Computed values

Ir(PF3)2 on the Si-terminated IrSi(011) surface (axes b < a < c)
functional: rev-vdW-DF2
nearest surface Si distance from adsorbate Ir: 2.33 Å
nearest-neighbor distance from adsorbate Ir to surface Ir: 2.78 Å
adsorbate Ir–P bond length: 2.19 Å
longest F-P bond length in the adsorbate: 1.58 Å